HSE03 run on CaMg3Cu3 (P63/m), (0001) surface, 10.6 Å film finished: density of electronic states g(E) within roughly 0.2 eV on either side of the Fermi level = 0.389 states/eV per atom
HSE12s run on ScRhSi3 (Cmmm) finished: density of electronic states g(E) within roughly 0.2 eV on either side of the Fermi level = 0.306 states/eV per atom